Computed values

When Zr6IrPd (I4/mmm) (on the lattice of Ti6IrPd) is calculated with r²SCAN, the e-ph resistivity at 300 K (I ∥ ab) is 23.59 μΩ cm, the c-axis ρ_e-ph at 300 K is 47.29 μΩ cm, the electron-phonon coupling constant λ is 0.748 and the conduction-electron mean free path at 300 K is 3.715 nm.
We ran r²SCAN on TiAl5 (R-3c) and found that its e-ph resistivity at 300 K (I ∥ ab) is 33.26 μΩ cm, its c-axis ρ_e-ph at 300 K is 53.66 μΩ cm, its electron-phonon coupling constant λ is 0.521 and its conduction-electron mean free path at 300 K is 4.777 nm.
We ran GGA-PBEsol on TiZn3 (P4/mmm) and found that its e-ph resistivity at 300 K (I ∥ ab) is 10.55 μΩ cm, its c-axis ρ_e-ph at 300 K is 16.59 μΩ cm, its electron-phonon coupling constant λ is 0.287 and its conduction-electron mean free path at 300 K is 9.024 nm.
When HfWN (P31m) is calculated with r²SCAN, the e-ph resistivity at 300 K (I ∥ ab) is 55.78 μΩ cm, the c-axis ρ_e-ph at 300 K is 25.58 μΩ cm, the electron-phonon coupling constant λ is 0.406 and the conduction-electron mean free path at 300 K is 5.153 nm.